Calculated properties

reaction 3 Al(C2H5)3(g) + Ni(CH2CHCH2)2(g) → NiAl(s) + 2 Al(CH2CHCH2)(C2H5)2(g) + 5 C2H4(g) + 5/2 H2(g)
functional: ωB97M(2) with measured sublimation enthalpies and rev-vdW-DF2's formation energy of the solid
remark: the same calculation in ωB97M-V missed its lab check
enthalpy of reaction at 298 K: 3.18 eV

reaction 6 [AlH(CH3)2]2(g) + 1/2 [ScCl3]2(g) → Al3Sc(s) + 6 Al(CH3)3(g) + 3 Al(CH3)2Cl(g) + 6 H2(g)
functional: ωB97M(2) with measured sublimation enthalpies and rev-vdW-DF2's formation energy of the solid
remark: the same calculation in ωB97M-V missed its lab check
enthalpy of reaction at 298 K: 3.49 eV

reaction NiCl<sub>2</sub>(g) + HCOOH(g) → Ni(s) + CO<sub>2</sub>(g) + 2 HCl(g)
functional: CCSD(T) with measured sublimation enthalpies
enthalpy of reaction at 298 K: -1.32 eV

reaction Ru(C6H6)(chd)(g) + 6 Al(C2H5)3(g) → RuAl6(s) + 2 C6H6(g) + 9 C2H4(g) + 9 C2H6(g) + H2(g), chd: 1,3-cyclohexadiene
functional: ωB97M(2) with measured sublimation enthalpies and rev-vdW-DF2's formation energy of the solid
remark: the same calculation in ωB97M-V missed its lab check
enthalpy of reaction at 298 K: -1.15 eV

reaction MoCl5(g) + 9 SiH2I2(g) → MoSi2(s) + 9/2 SiI4(g) + 5/2 SiCl2(g) + 9 H2(g)
functional: ωB97M-V with measured sublimation enthalpies and rev-vdW-DF2's formation energy of the solid
remark: this method missed its lab check
enthalpy of reaction at 298 K: -2.93 eV

reaction Ni(iPr-amd)2(g) + 3 Al(N(CH3)2)3(g) → NiAl3(s) + HiPr-amd(g) + CH3CHCH2(g) + 9 CH3NCH2(g) + CH3CCH(g) + CH3CN(g) + 9/2 H2(g) + NH3(g), HiPr-amd: N,N'-diisopropylacetamidine, iPr-amd: N,N'-diisopropylacetamidinate
functional: ωB97M(2) with measured sublimation enthalpies and rev-vdW-DF2's formation energy of the solid
remark: the same calculation in ωB97M-V missed its lab check
enthalpy of reaction at 298 K: 13.44 eV

reaction 2 Ni(PF3)4(g) + 3/2 [AlCl3]2(g) + 9/2 H2(g) → Ni2Al3(s) + 8 PF3(g) + 9 HCl(g)
functional: CCSD(T) with measured sublimation enthalpies and rev-vdW-DF2's formation energy of the solid
enthalpy of reaction at 298 K: 11.99 eV

reaction Ir(hfac)(CO)2(g) + 15/2 N2O(g) → Ir(s) + 5/2 CF2O(g) + 9/2 CO2(g) + 15/2 N2(g) + HF(g), hfac: hexafluoroacetylacetonate
functional: CCSD(T) with measured sublimation enthalpies
enthalpy of reaction at 298 K: -23.80 eV